Simulation summary

The band of the symmetric C-H stretch of CH2 bonded to C and Ru (2 modes per cell) at the reacting site after the step Ru(dmbd)(CO)3 → Ru(dmbd)(CO)2* + CO (dmbd = 2,3-dimethylbutadiene) on α-Al2O3(0001) (hydroxylated, bridging OH: 15.3 nm⁻²) (1.4 nm² cell) was studied in rev-vdW-DF2 (remark: such values missed their lab check in r2SCAN+rVV10; the product may have lower forms), where its harmonic wavenumber (intensity-weighted mean) equals 2991 cm-1.
A loss peak (mostly the O-H stretch of hydrogen-bonded OH bonded to Si and Ta) in the infrared difference spectrum (after less before, reacting groups only, field normal to the surface, 20 cm-1 line width) of the step Ta-O-H* + HfCl4 → Ta-O-HfCl3* + HCl (earlier: TaCl5 binds at O-H and loses Cl as HCl, then H2O replaces the grafted group's Cl with OH, releasing HCl (four times)) on hydroxylated (101) face of α-cristobalite SiO2 with 4.9 OH nm⁻² present as single silanols (1.6 nm² cell) was studied in r2SCAN+rVV10 (remark: such values missed their lab check in r2SCAN+rVV10; the product may have lower forms), where its harmonic wavenumber equals 3661 cm-1.
Within rev-vdW-DF2, the band of the bend of CH bonded to two C (mixed with the C-C stretch of CH bonded to two C; the 4th highest in wavenumber of 6 such; one mode per cell) at the reacting site after the step RuCp2 → Ru(C5H5)* + C5H5* on bare Al(111) (1.1 nm² cell) (remark: such values missed their lab check in r2SCAN+rVV10; the product may have lower forms) is found to have a harmonic wavenumber of 978 cm-1.
Within rev-vdW-DF2, the band of the bend of CH bonded to two C and Ir (mixed with the C-C stretch of CH bonded to two C and Ir; the 2nd highest in wavenumber of 6 such; one mode per cell) at the reacting site after the step RuCp2 → Ru(C5H5)* + C5H5* on Ir(111) + 1/4 ML O (fcc hollows, 2×2) (1.0 nm² cell) (remark: such values missed their lab check in r2SCAN+rVV10; the product may have lower forms) is found to have a harmonic wavenumber of 1299 cm-1.
Within PBEsol, the band of the antisymmetric Si-N stretch of N bonded to Hf and two Si (one mode per cell) at the reacting site before the step N-H* + N-HfCl3* → (N)2HfCl2* + HCl (earlier: HfCl4 binds at N-H and loses Cl as HCl) on β-phase Si3N4 (0001) surface with areal densities of 6.0 NH2/nm² and 6.0 NH/nm² (1.5 nm² cell) (remark: such values missed their lab check in r2SCAN+rVV10) is found to have a harmonic wavenumber of 1032 cm-1.
Within PBEsol at r2SCAN's lattice, a Be–P defect pair (Be_i–P_N) in wurtzite GaN (space group P63mc) (charge +2, Cs symmetry, local vibrational mode: the 3rd highest of 6, mostly of atoms other than the defect's Be, in a phonon gap) (remark: its lab check passed, but had no case like this) is found to have a harmonic wavenumber of 487 cm-1.
The band of the C-C stretch of CH bonded to two C (mixed with the bend of CH bonded to two C; the 3rd highest in wavenumber of 4 such; one mode per cell) at the reacting site after the step Si-H* + SiPh(OMe)3 → Si-SiPh(OMe)2* + MeOH on Si(100)-(2×1), with one H on each dimer atom (1.2 nm² cell) was studied in r2SCAN+rVV10 (remark: the product may have lower forms), where its harmonic wavenumber equals 1325 cm-1.
The band of the skeletal bend at N bonded to two C and two Ru (mixed with the antisymmetric Ru-N stretch of N bonded to two C and two Ru; skeletal bend at Ru bonded to N and 9 Ru; the lower in wavenumber of 2 such; one mode per cell) at the reacting site after the step SiMe3* → SiMe2* + Me* (earlier: SiMe3(NMe2) dissociates at its bond to NMe2) on bare Ru(0001) (1.0 nm² cell) was studied in r2SCAN+rVV10 (remark: such values missed their lab check in r2SCAN+rVV10; the product may have lower forms), where its harmonic wavenumber equals 413 cm-1 and its harmonic wavenumber with D in place of H equals 370 cm-1.
Within PBEsol, the band of the Ge-H stretch of GeH bonded to three Ge (one mode per cell) at the reacting site after the step AsH3(g) → AsH2* + H* (at the two atoms of one dimer (bare Ge and bare Ge)) on clean Ge(001)-2×1 (2.6 nm² cell) (remark: the product may have lower forms) is found to have a harmonic wavenumber of 1989 cm-1.
The band of the O-H stretch of OH bonded to Ga (one mode per cell) at the reacting site after the step O-HfCl3* + H2O → O-HfCl2(OH)* + HCl (earlier: HfCl4 binds at O-H and loses Cl as HCl) on InGaZnO4 (amorphous, surface OH: 6.9 nm⁻²) (1.2 nm² cell) was studied in rev-vdW-DF2 (remark: such values missed their lab check in r2SCAN+rVV10; one small patch, and a learned potential made the glass; other bonds also changed, which the equation doesn't show; the product may have lower forms), where its harmonic wavenumber equals 3678 cm-1.
Within PBEsol at r2SCAN's lattice, a Sn–C defect pair (Sn_In–C_As) in CuAu-I ordered In0.5Ga0.5As (In and Ga in alternate (001) planes (the real alloy is mostly random), charge 0, Cs symmetry, local vibrational mode: the highest of 3) is found to have a harmonic wavenumber (64-site cell, one k-point) of 526 cm-1.
A H–Zn defect pair (H_i–Zn_Ga) in cubic GaSb (charge 0, C3v symmetry, local vibrational mode: the highest of 2, mainly a stretch of Sb-H) was studied in HSE06 at r2SCAN's lattice (remark: rough, as the stretch pulls hard on its neighbours), where its harmonic wavenumber (64-site cell, one k-point) equals 1924 cm-1.
The band of the bend of OH bonded to two Hf (the highest in wavenumber of 3 such; one mode per cell) at the reacting site before the step O-H* + O-HfCl3* → (O)2HfCl2* + HCl (earlier: HfCl4 binds at O-H and loses Cl as HCl) on hydroxylated (-111) face of monoclinic-phase HfO2 with singly coordinated OH at 2.3 nm⁻² and bridging OH at 2.3 nm⁻² (1.3 nm² cell) was studied in PBEsol (remark: such values missed their lab check in r2SCAN+rVV10), where its harmonic wavenumber equals 1151 cm-1.
Within rev-vdW-DF2, the band of the symmetric Si-C stretch of CH3 bonded to Si (mixed with the Al-N stretch of N bonded to three Al and Si; skeletal bend at Al bonded to four N; the higher in wavenumber of 2 such; one mode per cell) at the reacting site after the step SiMe3(NMe2) → SiMe3* + NMe2* on bare AlN(10-10) surface (0.9 nm² cell) (remark: the product may have lower forms; less sure, as it couples to atoms that were held) is found to have a harmonic wavenumber of 663 cm-1.
Within r2SCAN+rVV10, the band of the La-O stretch of O bonded to La and Mo (mixed with the antisymmetric La-O stretch of O bonded to three La and Mo; the lower in wavenumber of 2 such; 2 modes per cell) at the reacting site after the step MoO2Cl2 → MoO2Cl* + Cl* on bare hexagonal La2O3(0001) (1.2 nm² cell) (remark: such values missed their lab check in r2SCAN+rVV10; the product may have lower forms) is found to have a harmonic wavenumber (intensity-weighted mean) of 323 cm-1.
A P–O defect pair (P_In–O_P) in zinc-blende InP (charge +3, C3v symmetry, local vibrational mode: the highest of 5 found about its light atoms, mainly a stretch of P-O) was studied in PBEsol at r2SCAN's lattice, where its harmonic wavenumber (64-site cell, one k-point) equals 1067 cm-1.
Within r2SCAN, an O–F defect pair (O_S–F_S) in 2H-MoS2 (2H polytype, at the measured lattice, charge 0, Cs symmetry, local vibrational mode: the 3rd highest of 4) is found to have a harmonic wavenumber of 505 cm-1.
A Si–S defect pair (Si_C–S_C) in 4H-SiC (4H polytype, charge 0, C1 symmetry, local vibrational mode: the 2nd highest of 3, in a phonon gap) was studied in HSE06 at r2SCAN's lattice (remark: its lab check passed, but had no case like this), where its harmonic wavenumber equals 675 cm-1.